Calculated properties

glassy aluminum silicon hafnium titanium oxide (Al0.47Si0.21Hf0.19Ti0.13O1.765); r²SCAN+rVV10 (remark: a learned potential made the glass; this method failed its lab check; its conductivities tend to be low); Allen-Feldman thermal conductivity (600 K): 1.15 W/(m K)
glassy SiN1.333, substitutional P on the Si site (P_Si); DFT-HSE06 (remark: this method missed its lab check in oxides; a learned potential made the glass; only 3 of 6 sites gave a value); standard deviation over sites of the vertical level above valence band (charge 0 to +1): 0.93 eV; standard deviation over sites of the vertical level above valence band (charge 0 to -1): 0.76 eV; standard deviation over sites of the vertical level above valence band (charge -1 to 0): 0.32 eV
glassy Na2Si2O5, substitutional Fe on the Si site (Fe_Si); DFT-HSE06 (remark: this method failed its lab check; a learned potential made the glass; HSE06 spreads holes too much in silica); standard deviation over sites of the transition level above valence band (+1/0): 0.39 eV; standard deviation over sites of the transition level above valence band (0/-1): 0.57 eV; standard deviation over sites of the transition level above valence band (-1/-2): 0.33 eV
amorphous Al0.53Hf0.47O1.73; r²SCAN+rVV10 (remark: a learned potential made the glass); electronic dielectric constant: 3.63; static dielectric constant: 13.8